DFT results

## La2ZrN2S2 (I4/mmm)
HSE results
calculated minimum direct band gap: 1.65 eV
calculated SOC-corrected band gap: 1.59 eV

## Eu2GeOsO8 (C2)
HSE results
calculated minimum direct band gap: 0.96 eV

## NaBi₃O₄Br₂ (No. 38)
HSE results
calculated minimum direct band gap: 3.83 eV
calculated SOC-corrected band gap: 2.73 eV
calculated minimum vertical band gap in the presence of SOC: 3.35 eV

## Sr₂CeNpN₄ (No. 10)
HSE results
calculated minimum direct band gap: 0.93 eV

## Cs₆ZnBr₈ (No. 148)
r2SCAN+rVV10 results
calculated minimum direct band gap: 4.12 eV

## Tl2PaPu2S6 (C2/m)
HSE results
calculated minimum direct band gap: 2.06 eV

## KSCN (No. 57)
HSE results
calculated minimum direct band gap: 5.35 eV
calculated SOC-corrected band gap: 5.25 eV

## Li₃CuFe₂O₆ (No. 12)
HSE results
calculated minimum direct band gap: 2.29 eV